trigonal Zn2HgCd3Te6 (P3m1), at a pressure of 1 GPa | hybrid DFT (HSE06) | relative volume variation: -2.256 %
tetragonal CdSr2O3 (I4/mmm), at a pressure of 8 GPa | DFT (PBEsol) | relative volume variation: -6.577 %
tetragonal Si4C3Ge (I-42m), at a pressure of 5 GPa | hybrid DFT (HSE06) | relative volume variation: -2.690 %
Mo3Rh2Co (P-6m2), at 2 GPa | DFT (r2SCAN) | relative volume variation: -0.779 %
2H-CuYO2, at a pressure of 5 GPa | DFT (r2SCAN) | relative volume variation: -3.683 %
tetragonal TaCuAg2Te4 (P-42m), at a pressure of 1.5 GPa | DFT (r2SCAN) | relative volume variation: -5.409 %
tetragonal Pd2Zr3Hf (P4mm), at a pressure of 4 GPa | DFT (r2SCAN) | relative volume variation: -2.845 %
tetragonal ZrO2 (P42/nmc), at a pressure of 10 GPa | DFT (r2SCAN) | relative volume variation: -4.655 %